[HSE06 on r2SCAN+rVV10 geometries] t-HfO₂ (110) slab in vacuum (P42/nmc, 6 cation layers), orientation given for a 3.6 × 3.6 × 5.2 Å bulk cell, each surface with 1 NH in place of 1 O per 26 Å² (remark: not checked against measurements; the film left that phase as it relaxed, and what it became depends on the search; the bare film was held to its symmetry): reaction energy relative to the bare film per O replaced by NH, with NH₃ consumed and H₂O released (negative if favorable) = -0.320 eV
[r2SCAN+rVV10] freestanding ZrO₂ membrane with (101) faces and 8 cation layers, derived from the polar oIII polymorph (Pca2_1), polar c axis, coverage of 1 NH₃ per 37 Å² on each face (remark: not checked against measurements; includes the effect of the field from its faces' net charge; the bare film is only metastable; it may have no barrier to the lower form; only metastable): average adsorption energy E_ads per NH₃ molecule, referenced to the clean slab (negative if favourable) = -1.576 eV
[LDA on r2SCAN+rVV10 geometries] a free-standing (101) film of 3 cation layers cut from tetragonal (P42/nmc) Hf0.5Zr0.5O2, indexed on a 3.6 × 3.6 × 5.2 Å cell, Hf and Zr in alternate planes, with 4 × (O replaced by 2 F) on each face per 45 Å² cell (remark: not checked against measurements; the bare film is only metastable; it may have no barrier to the lower form; only metastable): reaction energy ΔEr of the pristine film with HF, releasing H₂O, per O replaced by 2 F (negative if favourable) = -1.612 eV